Computed values

crystal  case  functional  remark  electron affinity [eV]
P2Se3  sheet, -1% uniaxial strain in its plane, at right angles to a shortest lattice vector  PBEsol  -  3.7
AlS (aluminum monosulfide)  two-dimensional crystal  HSE06@PBE  -  3.7
SbTaC₂  two-dimensional crystal  PBEsol  doubtful  5.0
SnSSe  two-dimensional crystal  PBEsol  doubtful  5.8
ZrSe₂ (zirconium diselenide)  two-dimensional crystal  PW91  -  5.1
Sb₂SeTe₂  two-dimensional crystal, biaxial strain ε∥ = -0.5%  PBEsol  -  4.3
HfPtSe₄  two-dimensional crystal  HSEsol  -  4.5
SbNbC₂  two-dimensional crystal, uniaxially strained in-plane by +2.4%, normal to a shortest lattice vector, remaining dimensions unchanged  HSE06@PBE  doubtful  4.7
PbPTe₃  two-dimensional crystal  BLYP  -  4.2
BiOI (bismuth oxyiodide)  two-dimensional crystal, uniaxially strained by +1% along a shortest lattice vector  LAK  -  4.3
GeS (germanium monosulfide)  two-dimensional crystal, uniaxially strained in-plane by +0.8%, normal to a shortest lattice vector  LDA  -  3.8
InGaS2  sheet, +0.5% biaxial strain in its plane  PBEsol  doubtful  4.6
Sn₂ZrPtS₄Se₄  two-dimensional crystal  optB86b-vdW  -  5.5
Pb₂SeTe  two-dimensional crystal  HSE03  -  3.4
GaSe  sheet, +1.5% uniaxial strain in its plane, at right angles to a shortest lattice vector  PBE  -  4.1
CoCl₂ (cobalt chloride)  two-dimensional crystal  RPBE  -  5.7